Simulation summary

am-SiO2 with a surface OH concentration of 4.1 per nm², Nb atom (in Cl3Nb; bonded to 3 Cl, and to 2 O of the surface) of the adsorbed product of the step O-H* + O-NbCl4* → (O)2NbCl3* + HCl (earlier: NbCl5 binds at O-H and loses Cl as HCl), adsorbed at a surface density of 0.69 × 10¹⁴ per cm² / r²SCAN ΔSCF on r²SCAN+rVV10 geometries (remark: not checked against measurements; one small patch, and a learned potential made the glass; the surface is metastable, as it has a lower form; the product may have lower forms; less sure for a transition metal in a compound) / initial-state Nb 3d5/2 chemical shift referenced to Nb bonded to 5 Cl atoms in the free NbCl5 molecule: -0.10 eV